In$_{3}$Bi$_{3}$Te$_{2}$Se$_{4}$ in P1, No. 1 by B3PW91 (remark: doubtful: it includes the strain energy of another functional's geometry) → ΔH$_{mix}$ relative to InBiTe$_{2}$ (R3m) and InBiSe$_{2}$ (R3m) 7.187 meV/atom